First-principles data

monoclinic zirconia (P21/c), Os dopant on a Zr site, charge -1, spin 1/2, about C1 symmetry, nucleus: O with 1 Os at 2.01 Å and 2 Zr at 2.01 to 2.15 Å, 2.01 Å from the atom with the most spin
functional: r²SCAN on HSE06 geometries
remark: in a test radical the isotropic part was over 25% off the all-electron value
isotropic part of the ¹⁷O hyperfine tensor: -6.07 MHz
anisotropic ¹⁷O hyperfine coupling constant b (A∥ = a + 2b): -6.15 MHz